We ran SevenNet-0 (machine-learned potential) on As1 Bi1 Ga2 (space group P3m1) ([1-100] axis strained uniaxially by +2%) and found that its mean atomic volume is 28.4 Å³ per atom.